Computed values

formula, system, functional, remark, result
(2×2) reconstruction of clean InAs(111)B, "reaction Zn(CH3)2(g) → ZnCH3* + CH3* (dissociative adsorption) at two atoms of one trimer (bare As and bare As), 1.92 nm² cell", r²SCAN+rVV10, not checked against measurements; other bonds change too, "reaction energy with the separated reactants as the zero of energy, to the product -0.33 eV"
CH2CCH(ads) → CHCCH(ads) + H(ads) on TiN(100) with mixed N/Ti termination, -, r²SCAN+rVV10//rev-vdW-DF2, not checked against measurements, reaction energy for separately adsorbed reactants and products 1.17 eV
"loss of one H atom from adsorbed CHCHCHCHCCH to the W(110) surface, leaving CHCCHCHCCH* and H*", -, optB88-vdW//rev-vdW-DF2, not checked against measurements, reaction energy for separately adsorbed reactants and products -1.13 eV
amorphous Si-O-C network in which 9% of the atoms are C and none are H (model stoichiometry Si42C10O64), "reaction Si-O + CH3OH → Si-OCH3 + H-O of one molecule with one Si-O bond, at one 1.67 Å bond picked for a low transition state, with the attacked Si bonded to 4 O, and the leaving O to 2 Si at an angle of 133° to the bond", rev-vdW-DF2 on r²SCAN+rVV10 geometries, the same calculation in r2SCAN+rVV10 missed its lab check on reaction energies; the glass is a bond-switching model, "Δ_rE relative to the infinitely separated molecule and glass, negative if exoergic -1.34 eV"
scission of surface-bound CHNC into surface-bound CH and CN on the Co/Si termination of CoSi2(110), -, optB88-vdW//rev-vdW-DF2, not checked against measurements, reaction energy for separately adsorbed reactants and products -0.17 eV
α-cristobalite SiO2(101) surface with 4.9 single silanol groups/nm², "reaction O-Pd(acac)* + N2H4 → O-Pd(NHNH2)* + Hacac (co-reactant's ligand exchange; following O-H* + Pd(acac)2 → O-Pd(acac)* + Hacac; the grafted Pd is bonded to one O and one OH of the surface), 1.63 nm² cell", rev-vdW-DF2//r²SCAN+rVV10, not checked against measurements, "final-state energy with the by-product desorbed, referenced to the isolated reactants 0.61 eV; overall reaction energy at the most favourable site found (isolated reactants → isolated products) 0.15 eV; reaction energy from isolated reactants to adsorbed products (before desorption) -0.25 eV; volatile by-product desorption energy 0.86 eV"
the reaction Ru(dmbd)(CO)3* + O* → Ru(CH3C(CH2)C(CH2)CH2)(CO)3* + OH* on Ru(10-15), "dmbd: 2,3-dimethylbutadiene", RPBE//rev-vdW-DF2, this method puts whole depositions too far uphill, reaction energy for separately adsorbed reactants and products 0.53 eV
elementary step Ni(CH3N(CH3)CH2CHN(CH3)CH3)_ad → Ni_ad + CH3N(CH3)CH2CHN(CH3)CH3_ad on aluminum-terminated NiAl(100), -, rev-vdW-DF2, this method puts whole depositions too far uphill, reaction energy for separately adsorbed reactants and products 0.00 eV
the reaction H2* + Cl* → HCl* + H* on Mo(321) precovered with 7.2 Cl per nm², 1.11 nm² cell, rev-vdW-DF2, not checked against measurements, reaction energy for separately adsorbed reactants and products 1.08 eV
reaction Ir(cod)(Cp)* + O* → Ir(cod)* + cyclo[CH(O)CHCHCHCH]* on Ir(100), "cod: 1,5-cyclooctadiene", rev-vdW-DF2, this method puts whole depositions too far uphill, reaction energy for separately adsorbed reactants and products -3.19 eV
"AlN (0001) growth surface, 2×2, with N adatoms and H surface coverage", "reaction GeH4(g) + H* → GeH3* + H2(g) (exchange with a surface group; the molecule's H atom bonds to the surface group's H atom, and the rest of the molecule stays on the surface) at a surface N adatom, 1.00 nm² cell", RPBE//r²SCAN+rVV10, not checked against measurements; other bonds change too; the product isn't quite the equation's, energy change on going from the separated reactants to the separated products 2.51 eV; energy of desorption of the gaseous product 0.01 eV
the reaction cyclo[C(CH3)(SiH3)CHCHCHCH]* → cyclo[C(CH3)(SiH2)CHCHCHCH]* + H* on Si-terminated HfSi(210) (axes b < c < a), -, rev-vdW-DF2, not checked against measurements, reaction energy for separately adsorbed reactants and products 0.07 eV
amorphous La2Si2O7, "reaction La-O + H2S → La-SH + H-O of one molecule with one La-O bond, at one 2.43 Å bond picked as typical, with the attacked La bonded to 6 O, and the leaving O to 1 Si and 2 La at angles of 116° and 136° to the bond", PBE0-D3(BJ) on r²SCAN+rVV10 geometries, the same calculation in r2SCAN+rVV10 missed its lab check on reaction energies; a learned potential made the glass; other bonds change too; the search is unsure in glasses with a metal; the attacked bond doesn't fully break, "Δ_rE relative to the infinitely separated molecule and glass, negative if exoergic 1.20 eV"
CH3CH2CH2* → CH3CHCH2* + H* step on a θ-CuAl2(101) slab with mixed Al/Cu termination, -, optB88-vdW//rev-vdW-DF2, not checked against measurements, reaction energy for separately adsorbed reactants and products 0.66 eV
the reaction Zr(CH3CH(CH2)CH3)I3* → ZrI3* + CH3CH(CH2)CH3* on Al-terminated D023-ZrAl3(110), -, rev-vdW-DF2, this method puts whole depositions too far uphill, reaction energy for separately adsorbed reactants and products 0.17 eV
CH3CCHCCH_ad → CH2CCHCCH_ad + H_ad on the (010) facet of ScSi terminated by both Sc and Si (axis lengths c < a < b), -, rev-vdW-DF2, not checked against measurements, reaction energy for separately adsorbed reactants and products 0.14 eV
clean Rh(111), "reaction WCl4* → WCl3* + Cl* (further dissociation; following WCl5 → WCl4* + Cl*; the grafted W is bonded to four Rh of the surface), 0.99 nm² cell", RPBE//r²SCAN+rVV10, not checked against measurements; its electronic state is in doubt; other bonds change too; r2SCAN+rVV10's magnetism here may be an artefact, Δ_rE -0.01 eV
the reaction CH3C(CH2)CH2* → tmm* + H* on Hf/N-terminated HfN(100), tmm: trimethylenemethane, optB88-vdW//rev-vdW-DF2, not checked against measurements, reaction energy for separately adsorbed reactants and products -0.24 eV
"hydroxylated anatase TiO2(001), with 4.7 terminal OH per nm²", "etch step *Ti + *OH + HCl(g) → *Ti-Cl + H2O(g) (HCl turning OH into H2O), 1.28 nm² cell", rev-vdW-DF2//r²SCAN+rVV10, not checked against measurements; other bonds change too, "overall reaction energy at the most favorable site found, separated reactants to separated products -0.05 eV"
"hydroxylated wurtzite-structure ZnO(10-10) slab with 3.0 on-top OH, 3.0 bridging OH and 3.0 H2O per nm²", "reaction O-H* + InMe3 → O-InMe2* + CH4 (first ligand exchange), 1.34 nm² cell", rev-vdW-DF2//r²SCAN+rVV10, not checked against measurements, "energy change on going from the separated reactants to the separated products -1.90 eV; reaction energy from separated reactants to adsorbed products, before desorption -2.09 eV; energy of desorption of the gaseous product 0.19 eV"
amorphous phase of Hf2Si2O5N2, "reaction Hf-O + HCl → Hf-Cl + H-O of one molecule with one Hf-O bond, mean over 3 typical bonds", r²SCAN+rVV10, this method missed its lab check on reaction energies; a learned potential made the glass; the search is unsure in glasses with a metal; many such bonds gave no path; at some sites the attacked bond doesn't fully break; at some sites it includes a lasting rearrangement of the glass, "Δ_rE relative to the infinitely separated molecule and glass, negative if exoergic 0.09 eV"
amorphous phase of MgSiO3, "reaction Mg-O + HCl → Mg-Cl + H-O of one molecule with one Mg-O bond, mean over 3 typical bonds", r²SCAN+rVV10, this method missed its lab check on reaction energies; a learned potential made the glass; the search is unsure in glasses with a metal; many such bonds gave no path; includes a settling of the glass itself; at some sites it includes a lasting rearrangement of the glass; at some sites it includes a settling of the glass itself, "Δ_rE relative to the infinitely separated molecule and glass, negative if exoergic 0.21 eV"
the reaction MoF6* + H* → MoF5* + HF* on Mo/Si-terminated tetragonal MoSi2(110), -, optB88-vdW//rev-vdW-DF2, this method puts whole depositions too far uphill, reaction energy for separately adsorbed reactants and products -0.67 eV
amorphous phase of TiSi2O6, "reaction Si-O + H2O → Si-OH + H-O of one molecule with one Si-O bond, at one 1.61 Å bond picked for a low transition state, with the attacked Si bonded to 4 O, and the leaving O to 1 Si and 2 Ti at angles of 111° and 138° to the bond", rev-vdW-DF2 on r²SCAN+rVV10 geometries, the same calculation in r2SCAN+rVV10 missed its lab check on reaction energies; a learned potential made the glass; other bonds change too; the search is unsure in glasses with a metal; the attacked bond doesn't fully break; counted from a lower form of the glass, "Δ_rE relative to the infinitely separated molecule and glass, negative if exoergic -0.43 eV"